First-principles data

When Al$_8$Cu$_2$Ni$_3$Rh$_3$ (space group P4/mmm) is calculated with HSE, the density of states within about 0.4 eV of the Fermi level is 0.275 states/eV per atom.
When IrMo$_4$Ti$_5$ (space group P4/mmm) is calculated with GGA-PBEsol, the bulk modulus is 198 GPa.